First-principles data

We ran DFT-PBEsol on C1b NiMnSb (external pressure of 5 GPa) and found that its a-axis lattice constant is 5.750 Å, its ρ is 8.223 g/cm³, its average distance from each atom to its closest neighbor is 2.490 Å, its d_min(Mn–first shell) is 2.490 Å, its distance from Mn to its farthest first-shell neighbor is 2.490 Å and its ΔV/V is -3.524 %. Experiment gives NiMnSb (C1_b half-Heusler, F-43m) at ambient pressure a = 5.92 Å and a density of 7530 kg/m³.

When In3Al3P4As2 (Cm) (+0.8% biaxial strain parallel to (010)) is calculated with PBEsol+D3, the calculated E_gap is 1.35 eV.